First-principles data

1. HoBi$_{2}$O$_{4}$Cl [P4/mmm]: r2SCAN (remark: without LO-TO splitting) highest zone-center phonon frequency 556 cm-1
2. Y$_{2}$CBr$_{2}$ [R$\bar{3}$m]: r2SCAN+rVV10 percent change of axes for 1 percent of volume (a) 0.15, percent change of axes for 1 percent of volume (c) 0.69
3. Ca2PbSi3O9 [P-1]: r2SCAN rms displacement at 298 K (Si, a) 0.075 Å, rms displacement at 298 K (Si, b) 0.077 Å, rms displacement at 298 K (Si, c) 0.075 Å, rms displacement at 298 K (O, a) 0.093 Å, rms displacement at 298 K (O, b) 0.097 Å, rms displacement at 298 K (O, c) 0.092 Å
4. Cs$_{2}$PtC$_{2}$ [P$\bar{3}$m1]: HSE06+SOC undoped Seebeck coefficient (900 K) 23 μV/K